First-principles data

HSE06 hybrid DFT predicts that B on Ga's site next to a vacancy of Ga in wurtzite GaN (space group P63mc) (charge -2, spin 1/2, about C1 symmetry, nucleus: Ga with 4 N at 1.94 to 2.00 Å, 3.25 Å from the atom with the most spin) (remark: the isotropic part lacks core polarization) has an A_iso(⁶⁹Ga) of -8.37 MHz and a Ga-69 dipolar hyperfine constant A_dip (A∥ = A_iso + 2A_dip) of 0.62 MHz.
r2SCAN on HSE06 geometries predicts that the Mg_Ga defect in monoclinic gallium oxide (charge 0, spin 1/2, on the Ga site with 6 O at a mean 2.00 Å, about C1 symmetry, nucleus: Ga with 6 O at 1.93 to 2.09 Å, 2.09 Å from the atom with the most spin) (remark: the isotropic part lacks core polarization; in a test radical the isotropic part was over 25% off the all-electron value) has an A_iso(⁶⁹Ga) of -41.6 MHz and a Ga-69 dipolar hyperfine constant A_dip (A∥ = A_iso + 2A_dip) of 0.53 MHz.